[optB88-vdW//rev-vdW-DF2] decomposition of adsorbed Al(C2H5)3Cl to adsorbed Al(C2H5)2Cl and adsorbed C2H5 on Al/Rh-terminated RhAl(110) (remark: the same calculation in rev-vdW-DF2 missed its lab check): activation barrier relative to the adsorbed reactant = 0.17 eV
[RPBE//rev-vdW-DF2] reaction MoO(acac)2* → Mo(acac)2* + O* on Mo(110), acac: acetylacetonate: activation barrier relative to the adsorbed reactant = 0.84 eV
[RPBE//rev-vdW-DF2] reaction Al(hfac)(CH3)2* → Al(hfac)(CH3)* + CH3* on Ru(0001), hfac: hexafluoroacetylacetonate (remark: the reactant is unbound in this method, so this means little): activation barrier relative to the adsorbed reactant = 0.10 eV
[rev-vdW-DF2] splitting of SiCl2SiCl3* into SiCl3* and SiCl2* on the C54-TiSi2(111) surface with silicon as the outermost layer (remark: this method missed its lab check): activation barrier relative to the adsorbed reactant = 0.52 eV
[r2SCAN+rVV10//rev-vdW-DF2] C2H2* → CHC* + H* on Rh(111) (remark: the same calculation in rev-vdW-DF2 missed its lab check; the slab's lower magnetic state isn't used): activation barrier relative to the adsorbed reactant = 0.93 eV, E_TS relative to the gas-phase reactant = -2.22 eV
[rev-vdW-DF2] dissociation of Ir(cyclo[C(CH2)CHCHCHCH])(COD)* into Ir(COD)* and cyclo[C(CH2)CHCHCHCH]* on the Ir(111) surface, cod: 1,5-cyclooctadiene (remark: this method missed its lab check): activation barrier relative to the adsorbed reactant = 0.43 eV
[rev-vdW-DF2] dissociation of adsorbed AlI2 into adsorbed AlI and I on the Al/Ir-terminated IrAl(110) surface (remark: this method missed its lab check; DFT didn't follow the whole path): activation barrier relative to the adsorbed reactant = 0.14 eV
[r2SCAN+rVV10//rev-vdW-DF2] reaction Hacac* → acac* + H* on Al-terminated θ-CuAl2(001), Hacac: acetylacetone (enol), acac: acetylacetonate (remark: the same calculation in rev-vdW-DF2 missed its lab check): activation barrier relative to the adsorbed reactant = 0.08 eV, E_TS relative to the gas-phase reactant = -2.02 eV
[optB88-vdW//rev-vdW-DF2] reaction Si3H8* → SiH3SiH2* + SiH3* on Mo/Si-terminated tetragonal MoSi2(110) (remark: the same calculation in rev-vdW-DF2 missed its lab check; an adsorbate has partly split; it probably has a faster way to split): activation barrier relative to the adsorbed reactant = 0.07 eV
[rev-vdW-DF2] decomposition of adsorbed COOH to adsorbed CO and adsorbed OH on Ni/Si-terminated NiSi(111) (remark: this method missed its lab check): activation barrier relative to the adsorbed reactant = 0.58 eV
[optB88-vdW//rev-vdW-DF2] the reaction CHC(C)OH* → CHC(C)O* + H* on Cu(111) (remark: the same calculation in rev-vdW-DF2 missed its lab check): activation barrier relative to the adsorbed reactant = 1.71 eV
[rev-vdW-DF2] dissociation of adsorbed SiCl3N(CH3)2 into adsorbed N(CH3)2 and SiCl3 on the Si-terminated NiSi2(111) surface (remark: this method missed its lab check; only an estimate, as no saddle converged; further bonds break past the saddle): activation barrier relative to the adsorbed reactant = 0.64 eV, E_TS relative to the gas-phase reactant = 0.02 eV
[r2SCAN+rVV10//rev-vdW-DF2] reaction W((CH3)3CN)(N(CH3)2)2* → W((CH3)3CN)(N(CH3)2)* + N(CH3)2* on W(110) (remark: the same calculation in rev-vdW-DF2 missed its lab check): activation barrier relative to the adsorbed reactant = 1.09 eV
[optB88-vdW//rev-vdW-DF2] the reaction SiClOC(CH3)(CHC(CH3)(O))* → acac* + SiCl* on Sc/Si-terminated ScSi(010) (axes c < a < b), acac: acetylacetonate (remark: the same calculation in rev-vdW-DF2 missed its lab check; the program warned about an electronic state; the path may rise further; only an estimate, as no saddle converged; further bonds break past the saddle): activation barrier relative to the adsorbed reactant = 0.00 eV
[rev-vdW-DF2] the reaction Ru(CH3NC(CH3)NCH2)(Me-amd)(CO)2* → Ru(Me-amd)(CO)2* + CH3NC(CH3)NCH2* on Al-terminated RuAl(100), Me-amd: N,N'-dimethylacetamidinate (remark: this method missed its lab check): activation barrier relative to the adsorbed reactant = 0.13 eV
[optB88-vdW//rev-vdW-DF2] elementary step Al(N(CH3)2)2(Me-amd)* → Al(N(CH3)2)(Me-amd)* + N(CH3)2* over CoAl(110) with mixed Al/Co termination, Me-amd: N,N'-dimethylacetamidinate (remark: the same calculation in rev-vdW-DF2 missed its lab check; the program warned about an electronic state; a lower path, on which other bonds change too, may exist): activation barrier relative to the adsorbed reactant = 0.77 eV, E_TS relative to the gas-phase reactant = -1.49 eV